DFT results

Fe(Ga) in ZnInGaO4 (R3m, no. 160) (ordered structure, charge state +1, 4 unpaired electrons, free-carrier scattering neglected, defect concentration 1 × 10²⁰ cm⁻³) was studied in HSE06 (partly with r2SCAN force constants) + T-matrix and Boltzmann transport (remark: the same calculation in r2SCAN missed its lab check on dopants that give free carriers; the defect's scattering is probably a little low; leaves out scattering by the defect's spin or reorientation; the change in the bonds probably reaches beyond the atoms calculated; the real, disordered material conducts heat much less well), where its average phonon-defect scattering rate at 1 THz equals 0.053 ns⁻¹ and its average phonon-defect scattering rate at 1.5 THz equals 0.23 ns⁻¹.